formula; symmetry; theory; bulk modulus [GPa]
Zr₂Pt₂GaSb; #122; PET-OMat-S (machine-learned potential); 136
MoNi₂; #191; EAM (force field); 130
CaPd₂PSi; #107; MACE-MPA-0 (machine-learned potential); 99
Cu₂AgZn; #99; PET-MAD-S 1.6 (machine-learned potential); 109
TiNb₂CN₂; #164; PET-OMAD-S (machine-learned potential); 277
Na₂BaSnBr₆; #146; MACE-MPA-0 (machine-learned potential); 15
BiRhI₆; #5; HSE06+D3(BJ); 16
V₂Ru₅Ir; #38; PET-MAD-S 1.6 (machine-learned potential); 234
Sn₄GeSe₅; #166; MACE-MPA-0 (machine-learned potential); 50
Ti6SnTe2; P-62m; PET-OMat-S (machine-learned potential); 110
Y₂NiZn; #123; DFT (PBEsol); 79
WMoGeSi₃; #8; PET-OMAD-S (machine-learned potential); 201
Ta₂RhNiCu₂Al₂; #115; PET-OMat-S (machine-learned potential); 178
Nb₆NiPt; #200; DFT (PBEsol); 210
AlInGaAsP₂; #20; PET-OMAD-S (machine-learned potential); 70
In₂AlPSb₂; #156; PET-OMat-S (machine-learned potential); 45
Ag₂HgGeSSe₃; #8; DFT (PBEsol); 52
IrCu₃Ag₂; #164; MACE-MPA-0 (machine-learned potential); 131
I₈Br₃Cl; #1; PET-OMAD-S+D3(BJ) (machine-learned potential); 13
ZrSiC2; Pmn21; PET-MAD-S 1.6 (machine-learned potential); 202
InGaTe₅; #82; r2SCAN meta-GGA; 18
CsPtH2; Cmcm; DFT (PBEsol); 19
CaYCuS₃; #12; SevenNet-l3i5 (machine-learned potential); 58
Ti₄CoPd; #65; HSE06 hybrid DFT; 162
BaRu₂Cd; #166; PET-OMat-S (machine-learned potential); 64
Zn₂GaNO₂; #36; DFT (PBEsol); 154
InAl₃P₃Sb; #25; DFT (PBEsol); 72
LaAu5; P6/mmm; DFT (PBEsol); 132
Ni2ScGe2; I4/mmm; MACE-MPA-0 (machine-learned potential); 117
TiRuCoGa; F-43m; DFT (PBEsol); 223
Co₄Al₃Sn; #123; MACE-MPA-0 (machine-learned potential); 179
TiNi5P; P4/mmm; DFT (PBEsol); 212